First-principles data

formula	system	method	remark	result
non-crystalline In-Zn oxide of metal composition In:Zn = 1:5	Zn atom (bonded to 4 O; 3.21 Å from the defect) at an O vacancy holding two H (charge 0; as two H on metals; the missing O was bonded to 2 In and 2 Zn; nearest metals Zn at 2.1 Å, Zn at 2.1 Å, In at 2.2 Å, In at 2.8 Å and Zn at 3.2 Å)	LAK on r²SCAN geometries	such values missed their lab check; a learned potential made the glass	zinc-67 quadrupolar coupling C_Q 17.2 MHz
amorphous In-Zn oxide (In:Zn = 1:2)	Zn atom (bonded to 4 O at 1.96 to 2.08 Å), defect-free, quenched sample 6	HSE06 on r²SCAN geometries	such values missed their lab check; a learned potential made the glass	zinc-67 quadrupolar coupling C_Q -19.3 MHz
amorphous InGaZnO_x (In/Ga/Zn molar ratio 1/3/6)	Zn atom (bonded to 4 O at 1.91 to 2.00 Å), quenched structure 6, no defects	HSE06 on r²SCAN geometries	such values missed their lab check; a learned potential made the glass; the sign means little, as η is near 1	zinc-67 quadrupolar coupling C_Q -12.3 MHz
non-crystalline Ga-Zn oxide of metal composition Ga:Zn = 1:5	Zn atom (bonded to 4 O; 3.56 Å from the defect) at an O vacancy with one H 2.4 Å away (charge -1; as H on metal; the missing O was bonded to 4 Zn; the metals nearest to the vacant site are Zn at 1.6 Å, Zn at 1.6 Å, Zn at 1.8 Å, Zn at 2.3 Å and Zn at 3.2 Å)	LAK on r²SCAN geometries	such values missed their lab check; a learned potential made the glass; the structure isn't a minimum in HSE06; it may ionize in a larger cell; metals trap two of the electrons, and in HSE06 such forms are almost never as stable as charge +1	zinc-67 quadrupolar coupling C_Q 28.2 MHz
non-crystalline Ga-Zn oxide of metal composition Ga:Zn = 1:2	Zn atom (bonded to 4 O; 3.89 Å from the defect) at interstitial H (charge +1; as a hydroxyl; nearest metals Zn at 2.4 Å, Zn at 2.5 Å, Ga at 2.6 Å, Zn at 2.7 Å and Ga at 3.4 Å)	HSE06 on r²SCAN geometries	such values missed their lab check; a learned potential made the glass; includes a lasting rearrangement of the glass	zinc-67 quadrupolar coupling C_Q -18.9 MHz
non-crystalline Ga-Zn oxide of metal composition Ga:Zn = 2:1	Zn atom (bonded to 4 O at 1.93 to 2.00 Å), quenched structure 3, no defects	r2SCAN	such values missed their lab check; a learned potential made the glass	zinc-67 quadrupolar coupling C_Q -11.8 MHz; electric field gradient asymmetry parameter 0.15